Formula; Space group; Case; Method; Remark; Surface energy [J/m²]; measured
sulphotsumoite (Bi3Te2S); -; (0001)-oriented surface, top layer S, then Bi; r²SCAN+rVV10; -; 0.1; -
Ta12MoO33; C2; (10-1) surface, ending in O over half a plane of Ta, half a plane of O, O (out of 3 O), half a plane of Ta, 2 O (out of 3 O), half a plane of O, half a plane of Ta and O; DFT (r2SCAN); -; 1.0; -
TlNO3-III; Pnma; (100) surface, ending in 2 O over N; DFT (r2SCAN); -; 0.2; -
(01-11) apatite-type Sr10(PO4)6S surface; -; top layer O, then Sr and O; DFT (r2SCAN); -; 0.8; -
(100) Eu2 H4 Pd1 surface; No. 62; top layer half a layer of Eu2H2, then Eu, 3 H, Pd, Pd, 3 H, Eu and Eu2H2; DFT (r2SCAN); The ionisation energy lies outside the usual range, so it may be wrong; 0.8; -
(11-1) yttrium oxyfluoride surface; No. 14; top layer F, then O; DFT (r2SCAN); -; 0.9; -
AgPSe; Pnma; (010) surface, ending in AgPSe over AgPSe; DFT (r2SCAN); -; 0.3; -
(100) orthorhombic calcium fluoride surface; -; top layer F, then F and 2 Ca; DFT (r2SCAN); -; 0.7; CaF2 (Fm-3m): surface energy 0.45 J/m² (experimental)
Mg3N2; R-3c; (10-11) surface, ending in half a plane of Mg over N, Mg and Mg; DFT (r2SCAN); -; 2.1; -
(111) Cu1 F6 Nb1 surface; No. 225; top layer half a layer of Cu, then 3 F; DFT (r2SCAN); -; 0.2; -
Bi3AsSe3; P21/m; (100) surface, ending in Se over Bi; r²SCAN+rVV10; -; 0.3; -
(101) Hf1 N2 Zn1 surface; No. 141; top layer ZnN, then HfN; DFT (r2SCAN); -; 1.2; -